DFT results

According to AM05, Ga₂Ag₂Te₃S [C2] (remark: doubtful: it includes the strain energy of another functional's geometry) has an AgGaS₂–AgGaTe₂ mixing energy (I-42d endmembers as reference) of 21.72 meV per atom.